Simulation summary

Calculations on Al₂AsP (R3m) (superlattice, 2/2 stacking) with PBEsol yield a formation energy of -0.50 eV per atom. With LDA, we obtain for In₂Al₂SbAsP₂ (Pmm2) (superlattice, 3/3 stacking) a volume of 24.9 Å³ per atom. Calculations on a nanosheet of Bi₂Se₃ (bismuth(III) selenide) (bilayer, 0° twist, Se over deeper-lying Se) with PBE+D3 yield an electron affinity of 5.15 eV. With HSE06@PBE, we obtain for a nanosheet of GaTe (gallium telluride) (parallel bilayer, Te-on-Ga stacking) a calculated smallest direct gap of 1.885 eV. With PBE, we obtain for cubic SrF2 (Fm-3m) a density of 4.141 g/cm³, a mean distance to the nearest neighbour of 2.539 Å, a lattice constant a of 5.863 Å and a mean distance from Sr to its 8 nearest neighbours of 2.539 Å. In the lab, it shows a density of 4.24 g/cm³ (theoretical full density) and a = 5.79 Å (CaF2 type). With MACE-MPA-0 (machine-learned potential), we obtain for CoNi3Al8 (C2/m) a formation energy of -0.42 eV per atom. Calculations on LiAl₃ (I4/mmm) with r2SCAN yield a density of states within about 0.4 eV of the Fermi level of 0.321 states/eV per atom. Calculations on Ag₅CuIn₂ (Pmm2) with PW91 (remark: doubtful: it includes the strain energy of another functional's geometry) yield a formation energy of -0.01 eV per atom.